First-principles data

| formula | symmetry | system | functional | result |
|---|---|---|---|---|
| Sr2Sc2O5 | Pbam | - | r2SCAN meta-GGA | mass density 4.44 g/cm3; signed distance to the hull of all other phases (positive above) 50 meV per atom; cohesive energy per atom 6.32 eV/atom |
| (110) AgSnTe$_2$ surface | P4/mmm | - | r²SCAN+rVV10 | vacuum work function 4.70 eV |
| LaYO2(O2) | Cm | - | r2SCAN meta-GGA | maximum electromechanical coupling coefficient k_t² 0.5 %; maximum longitudinal piezoelectric strain coefficient 4.2 pC/N; highest longitudinal piezoelectric stress constant 0.37 C/m²; largest transverse piezoelectric stress coefficient e$_{31}$,f of a film clamped in plane 0.42 C/m²; g$_{33}$,max 30.4 mV m/N; max. harvester FoM e$_{31}$,f²/ε 1.3 GPa |
| V3Mo3Si2 | R32 | (11-23) surface | r2SCAN meta-GGA | specific surface energy 2.97 J m⁻² |